1. monoclinic Ag2CO3, (001) surface, 9.8 Å film: r2SCAN electron affinity 5.00 eV
2. MoRh (R-3m), Pt substituting for Rh, under -1% of biaxial strain in the (0001) plane ({111} on the underlying cubic axes), 1 in 16: PBEsol energy of substitution -0.28 eV
3. monoclinic NaH3SeO5 (Cc): PBEsol compression modulus 25 GPa
4. Hf3ZrO8 (I-42m), neutral Zr-on-Hf antisite (8-fold site), 24-atom cell: HSE06 calculated largest spacing between adjacent energy levels near the Fermi level 6.045 eV, calculated energy gap between occupied and unoccupied states 6.045 eV
5. orthorhombic Li4H3ZnN3 (Imm2): revPBE calculated largest spacing between adjacent energy levels near the Fermi level 2.077 eV, calculated energy gap between occupied and unoccupied states 2.077 eV
6. monoclinic SnGe (P2_1/m), (010) surface, 8.8 Å film, hydrogen-capped: PBE valence band maximum below the vacuum level 4.52 eV
7. monoclinic PdPtSi2 (P2_1/m), silver dopant on a platinum site (Ag(Pt)), 25% Ag: PBEsol lattice parameter a 5.585 Å, lattice parameter b 3.536 Å, lattice parameter c 6.040 Å, doped-site bond distance d_avg, averaged over the 10 nearest neighbours 2.694 Å, relative change in mean atomic volume 1.264 %
8. cubic SrCaCrReO6 (F-43m): PBE (remark: doubtful) magnetic moment 0.10 μB per atom
9. sylvanite AuAgTe4, lead dopant on a silver site (Pb(Ag)), 1 in 4: PBEsol lattice parameter a 8.876 Å, lattice parameter b 4.329 Å, lattice parameter c 10.28 Å, doped-site bond distance d_avg, averaged over the 6 nearest neighbours 3.087 Å, relative change in mean atomic volume 1.146 %
10. C14 HfAl2 (P63/mmc), (10-10) surface, 9.1 Å film: PBEsol workfunction 3.96 eV
11. Ca4Sb2Se (P-6m2), (11-20) surface, 12.4 Å film: MACE-MPA-0 (machine-learned potential) E_surf 0.54 J m-2
12. TiNbGe4 (F222), (110) surface, 4.3 Å film: PET-OMAD-S (machine-learned potential) E_surf 1.55 J m-2
13. orthorhombic Ti2HfCN2 (Immm): PBE cell volume per atom 10.6 Å3/atom
14. rhombohedral PbSiAs2 (R3m), indium dopant on a silicon site (In(Si)), under -1.5% of biaxial strain in the (0001) plane (on the ordered crystal's own axes), 1 in 7: LDA (remark: doubtful) net spin magnetization integrated over the cell 0.000 Bohr magnetons, maximum spin magnetic moment on a single atom 0.000 Bohr magnetons
15. cubic Ca3SiO (Pm-3m): LDA compression modulus 72 GPa
16. wurtzite SiGe, arsenic dopant on a germanium site (As(Ge)), 12.5% As: r2SCAN lattice parameter a 3.922 Å, lattice parameter c 6.402 Å, doped-site bond distance d_avg, averaged over the 4 nearest neighbours 2.444 Å, relative change in mean atomic volume 0.184 %